Calculated properties

Calculations on Li2TiS3 in C2/m with DFT-r2SCAN yield a formation enthalpy of -1.6 eV/atom.
Calculations on CsFeO2 in Cmce with r²SCAN+U yield a net magnetization of 0.0 μ_B/atom.
With a study of an altermagnet's splitting in HSE06 (with r²SCAN+U's k-mesh correction), we obtain for CoMnO4 in I41md (remark: from a coarse k-mesh) a HSE06-calculated average altermagnetic (AM) splitting of opposite-spin bands of 0.054 eV.
With HSE06+D3, we obtain for TlBiO2 in P4mm a net magnetization of 0.0 μ_B/atom.